First-principles data

compound & system & method & remark & result \\
\hline
otherwise uncovered (11-20) surface of InN & reaction H2(g) + CH3* → H* + CH4(g) (exchange with a surface group; the molecule's H atom bonds to the surface group's C atom, and the rest of the molecule stays on the surface) at a surface In atom, H on an adjacent N, 1.40 nm² surface cell & HSE06-D3(BJ)//r2SCAN+rVV10 & not checked against measurements & forward reaction barrier from the adsorbed state 1.27 eV; transition-state energy relative to the separated reactants 1.11 eV; E_a,rev (from adsorbed products) 1.38 eV; overall reaction barrier, maximum energy rise from any state to a subsequent state, including product desorption 1.27 eV \\
Ge(111) with a single hydrogen atom chemisorbed on each first-layer germanium atom & etch step (*Ge)Ge(OH)3 + H2O(g) + NH3(g) → *GeH + Ge(OH)4(g) + NH3(g) (H2O breaking the last Ge-Ge back bond, with NH3 as the proton's relay; once the site has reacted with 2 H2O), supercell cross-section 1.25 nm² & rev-vdW-DF2//r2SCAN+rVV10 & r2SCAN+rVV10 missed its lab check on barriers & ΔE‡ relative to the adsorbed reactants 0.91 eV; transition-state energy relative to the separated reactants -0.05 eV; effective barrier (largest energy rise from an earlier to a later state along the pathway, including desorption) 1.10 eV \\
α-AlF3 (11-20) surface & ligand transfer F* + BCl3 → Cl* + BFCl2, which hands Cl to a top Al atom (originally bonded to 5 F), 1.39 nm^2 surface supercell & r2SCAN+rVV10 & this method missed its lab check on barriers; a lower path may exist & intrinsic barrier from the adsorbed state 0.32 eV; transition-state energy relative to the separated reactants -0.98 eV; reverse activation barrier relative to the adsorbed products 0.08 eV; overall activation energy with desorption included, taken as the largest climb from any state to a later one 0.98 eV \\
CoCl2(10-14) plus one CoCl2 unit & ligand transfer Cl* + Al(CH3)3 → CH3* + AlCl(CH3)2, which hands CH3 to the added Co atom (originally bonded to 4 Cl), 1.49 nm^2 surface supercell & HSE06-D3(BJ)//r2SCAN+rVV10 & r2SCAN+rVV10 missed its lab check on barriers; a higher saddle may lie on the way; a lower path may exist; the products lie above the transition state; the saddle covers only part of the step & intrinsic barrier from the adsorbed state 0.20 eV; transition-state energy relative to the separated reactants -0.94 eV; overall activation energy with desorption included, taken as the largest climb from any state to a later one 1.63 eV \\
pristine GaSb(110) & etch step *GaF + HF(g) → *GaF-F + H (on 1 Sb), where F is shared with Ga (HF splitting its H-F bond; once the site has reacted with 1 HF), supercell cross-section 1.58 nm² & rev-vdW-DF2//r2SCAN+rVV10 & not checked against measurements & ΔE‡ relative to the adsorbed reactants 0.71 eV; transition-state energy relative to the separated reactants -0.02 eV; backward activation energy E_a,b 0.30 eV \\
clean GaN(0001) with N adatoms, strained by −3.0% in its plane & reaction 2 N (adatoms) → N2(g) (desorption of a group V dimer) at two adatoms in neighbouring hollows (bare N and bare N), not counting the cost of moving one adatom there from the 2×2 pattern, 0.99 nm² cell & rev-vdW-DF2//r2SCAN+rVV10 & not checked against measurements; a spin crossing wasn't calculated; its electronic state is in doubt; the forward barrier counts from a state in which a bond has already changed & barrier height with respect to an intermediate 2.84 eV \\
hydroxylated α-cristobalite SiO2(101) with 4.9 single silanols per nm² & reaction O-Cu(hfac)* + HCOOH → O-Cu(O2CH)* + Hhfac (co-reactant's ligand exchange; following O-H* + Cu(hfac)2 → O-Cu(hfac)* + Hhfac; the grafted Cu is bonded to one O of the surface), periodic surface cell, 1.63 nm² & rev-vdW-DF2//r2SCAN+rVV10 & r2SCAN+rVV10 missed its lab check on barriers; a higher saddle may lie on the way; the saddle may be that of another motion & activation barrier, largest rise from a minimum to a saddle 1.08 eV; transition-state energy relative to the separated reactants 0.09 eV; ΔE‡_rev, largest rise from a minimum to a saddle 0.09 eV; overall reaction barrier, maximum energy rise from any state to a subsequent state, including product desorption 1.81 eV \\
OH-terminated amorphous InGaZnO4 (6.9 OH/nm²) & reaction O-H* + Ta(NMe2)5 → O-Ta(NMe2)4* + HNMe2 (first ligand exchange), periodic surface cell, 1.16 nm² & RPBE//r2SCAN+rVV10 & r2SCAN+rVV10 missed its lab check on barriers; a barrierless path may exist; crowded by its periodic images; one patch of a glass that a learned potential made; the saddle may be that of another motion & barrier height with respect to an intermediate 0.26 eV; transition-state energy relative to the separated reactants 1.11 eV \\